1. orthorhombic CuTa2O6(100) surface in #44, d_slab = 8.5 Å: PBEsol magnetization M 0.11 Bohr magnetons per atom
2. monoclinic ordered In0.5GaAl0.5O3(001) surface in #15, d_slab = 10.4 Å: HSE06 theoretical lowest direct bandgap 3.305 eV
3. triclinic Al2B4N5P in #1: CAM-B3LYP theoretical width of the largest electronic gap close to EF 5.737 eV, theoretical energy gap between occupied and unoccupied states 5.737 eV
4. cubic TaMn2Si in #225, neutral tantalum vacancy defect (Vac_Ta), supercell of 32 atoms: PBEsol+DMFT largest lasting magnetic moment of any d shell in the paramagnetic regime 1.484 μB, largest instantaneous d-shell moment m_inst 2.339 μB
5. tetragonal CsBr2(110) surface in #139, d_slab = 6.9 Å: HSE06 γ_surf 0.07 J/m²
6. half-Heusler TiRhSb(110) surface, d_slab = 6.4 Å: HSE06 ionization potential 4.40 eV
7. monoclinic TiPt2CuAl2 in #10, neutral titanium-on-platinum antisite (Ti_Pt) (13-fold site), supercell of 36 atoms: PBEsol N(E) within ~0.4 eV of EF 0.520 states/eV per atom
8. hexagonal Zr2InN in #194, tungsten dopant on a zirconium site (W_Zr), substitution level 1/16: r2SCAN N(E) within ~0.4 eV of EF 0.404 states/eV per atom
9. monoclinic Zr2WTiTe8 in #12: PBEsol+DMFT largest lasting magnetic moment of any d shell in the paramagnetic regime 0.120 μB, largest instantaneous d-shell moment m_inst 1.566 μB, quasi-particle mass in units of the bare band mass 1.028
10. triclinic AlGe9Si2 in #1, middle dopant pair: GFN1-xTB (tight binding) (remark: doubtful: the reference from which the result counts may be unsound) energy change ΔE on forming the pair from isolated defects 0.110 eV
11. MgCdCu3Si in P63mc: PBEsol theoretical electronic band gap 0.00 eV
12. monoclinic ordered Ge0.5625Si0.4375 in #8, indium dopant on a germanium site (In_Ge) (site 8 of 9), substitution level 1/18: r2SCAN cell parameter a 13.12 Å, b 3.930 Å, cell length c 13.75 Å, average of the 4 shortest interatomic distances from the doping site 2.579 Å, per-atom volume change ΔV/V0 1.449 %
13. tetragonal ZrRhAl5 in #123, neutral rhodium self-interstitial (Rh_i), 28-atom cell, μi = μi(pure element): r²SCAN+SOC formation enthalpy -1.37 eV
14. monoclinic IrPdSi2(010) surface in #11, d_slab = 5.3 Å: HSE06 N(E) within ~0.2 eV of EF 0.271 states/eV per atom
15. orthorhombic YGe3(110) surface in #63, d_slab = 7.8 Å: HISS N(E) within ~0.2 eV of EF 0.430 states/eV per atom
16. orthorhombic TiCoAl in #63: MACE-MPA-0 (machine-learned potential) volume per atom 13.9 Å3/atom
17. orthorhombic Ga2MnWO8 in #65: PBEsol largest on-site spin moment 2.461 μB
18. Ni2AuCu8, (001)-oriented film, about 11 Å thick, orientation given in the ordered crystal's axes, with lithium in place of the outermost copper: r2SCAN WF 3.24 eV
19. trigonal Li2PdBr6 in #162, atomically thin sheet, N = 3 layers: r2SCAN EA 5.88 eV
20. monoclinic ZrTa3Pt2Ge4 in #8: r2SCAN average distance d_avg from Zr to the 8 nearest atoms 2.888 Å, average distance d_avg from Ta to the 8 nearest atoms 2.829 Å
21. monoclinic ordered LiBSe1.5S0.5 in #5: rMS-RPBEl hole eff. mass (directional harmonic avg.) 0.438 m0, formation energy referenced to the I-42d phases of LiBSe2 and LiBS2 2.529 meV/atom
22. LaIrAl, (010)-oriented film, about 8 Å thick, orientation given in the ordered crystal's axes, with gallium in place of the outermost aluminum: MS0 theoretical electronic band gap 0.00 eV
23. trigonal ZrRuI6 in #157, titanium dopant on a zirconium site (Ti_Zr), substitution level 1/6: HSE06+D3(BJ) theoretical width of the largest electronic gap close to EF 1.962 eV, theoretical energy gap between occupied and unoccupied states 1.962 eV
24. tetragonal IrCo4 in #87: r2SCAN N(E) within ~0.2 eV of EF 0.748 states/eV per atom, spin polarization near EF -61.19 %, largest on-site spin moment 1.986 μB